Simulation summary

La3ScN4 (Cmmm) by r2SCAN meta-GGA → volume per atom 17 A^3/atom
Pt2ZrSe6 (P-3m1), temperature: 300 by r2SCAN+rVV10 → vdW-corrected r2SCAN phonon thermal conductivity κph in the direction of best heat conduction at 300 K 43.6 W/mK, r2SCAN+rVV10 anisotropy ratio (max/min) of the lattice thermal conductivity at 300 K 46.0, isotopically pure average lattice thermal conductivity at 300 K (r2SCAN, BTE) 30.83 W/mK, mean fractional phonon linewidth ⟨Γ/ω⟩ at T = 300 K from vdW-corrected r²SCAN 1.0 %, four-phonon contribution to the total scattering rate of heat-carrying phonons at 300 K (BTE, r2SCAN) 7 %, mean free path above which phonons carry half of the heat at 300 K (Boltzmann transport, r²SCAN) 135.0 nm
ScAl2B4 (Immm) by DFT (PBEsol) → volume per atom 10 A^3/atom
TlSbS2 (R-3m) by r2SCAN+rVV10 → formation enthalpy -0.4 eV/atom
MgCu2ZnGe2 (P4/nmm) by r2SCAN meta-GGA → electron-phonon resistivity at 300 K 10 uOhm cm
CsVWO6 (P1) by r2SCAN meta-GGA → formation enthalpy -2.5 eV/atom
K2Ta3O4F9 (P-6m2) by r2SCAN meta-GGA → formation enthalpy -3.3 eV/atom
Zn2ZrO4 (R-3m) by r2SCAN+rVV10 → conduction-band density of states effective mass 0.43 m0, effective electron mass mn* in the direction of lowest mass 0.44 m0, electron effective mass in the heaviest direction 0.50 m0, interband spacing to the next-higher band at the electron band edge 0.27 eV, m*_DOS,h 3.78 m0, lowest hole effective mass in any crystal direction 1.38 m0
KSrSb (Pnma) by r2SCAN meta-GGA → pressure derivative of the average refractive index (dn/dP) 3.27 10⁻³ per GPa, largest stress-optical coefficient 33.21 per TPa, maximum M2 (longitudinal acoustic mode) 16.41 10⁻¹⁵ s³/kg, max. Brillouin FOM (n⁷p²/ρv) 101.3 10⁻⁹ m² s/kg
Th2N2Se (P-3m1), temperature: 300 by r2SCAN meta-GGA → four-phonon contribution to the total scattering rate of heat-carrying phonons at 300 K (BTE, r2SCAN) 6 %, mean free path above which phonons carry half of the heat at 300 K (Boltzmann transport, r²SCAN) 59.4 nm
Y2MgRh (Fm-3m) by a learned potential, Reuss's bound at 300 K, on a structure that the potential relaxed and DFT didn't → bulk modulus in the Reuss approximation at 300 K computed with a machine-learned force field 72.3 GPa
Nb2N (Pnnm) by r2SCAN meta-GGA → mass per unit volume 8.22 g/cm^3, energy above the convex hull of competing phases 37 meV atom⁻¹, atomization energy per atom 6.90 eV/atom, density of states at the Fermi energy 0.46 per eV per atom; vs observed: Nb2N (phase not stated): density 8.08 g/cm³
Mn4AlB4 (Immm) by a learned potential, at 300 K with vibrations, on a structure that the potential relaxed and DFT didn't → mean atomic volume at T = 300 K from a machine-learned force field with lattice vibrations 8.84 A^3/atom
Pt4Zn5Ge3 (P-42m) by r2SCAN meta-GGA → formation enthalpy -0.4 eV/atom
CsBe2(BO3)F2 (R32), temperature: 300 by Boltzmann equation in PET-MAD, on a structure that the potential relaxed and DFT didn't → isotropic average of the lattice thermal conductivity κl at 300 K from MLP-based BTE calculations 3.10 W/mK, MLIP-BTE lattice thermal conductivity κL in the best-conducting direction at 300 K 3.84 W/mK, Boltzmann-transport lattice thermal conductivity κl along the poorest-conducting direction at 300 K from a machine-learned force field 1.61 W/mK, lattice thermal conductivity anisotropy ratio κ_max/κ_min at 300 K (BTE, machine-learned potential) 2.38, orientation-averaged phonon thermal conductivity at 300 K excluding phonon-isotope scattering (BTE with MLIP force constants) 3.12 W/mK, average phonon broadening relative to mode frequency at 300 K from the BTE with a machine-learning force field 4.1 %
Tl3VSe4 (I-43m) by HSE06 with spin-orbit coupling → difference between the direct and fundamental band gaps (HSE06+SOC) 0.00 eV, Eg(HSE06) − Eg(HSE06+SOC) 0.08 eV
RbNa3TiS4 (R3m) by HSE06 hybrid DFT → volume per atom 31 A^3/atom
LiBiSb2 (P-3m1) by r2SCAN meta-GGA → mass per unit volume 7.11 g/cm^3, energy above the convex hull of competing phases 137 meV atom⁻¹, atomization energy per atom 2.36 eV/atom, density of states at the Fermi energy 0.43 per eV per atom
Ba3CaPt2 (R3m) by r2SCAN, from the optical spectrum → intraband plasma frequency 2.18 eV
Li4SiO4 (P42/m) by r2SCAN, of the electrons alone, at long wavelengths → index of refraction (n) 1.578, Δn 0.001; vs observed: Li4SiO4 (orthorhombic): refractive index 1.6 (at 589 nm, single value)
NaLi2 (Fd-3m) by DFT (PBE) → formation enthalpy 0.0 eV/atom
B11 TiAg (P4/nmm) by r2SCAN meta-GGA → electron-phonon resistivity at 300 K along the direction of highest conductivity 8.84 uOhm cm
Ca2HgF6 (P-3m1) by r2SCAN+rVV10 → calculated minimum direct band gap 3.22 eV
BiBeHBO4(OH) (P1) by r2SCAN+rVV10 → volume per atom 9 A^3/atom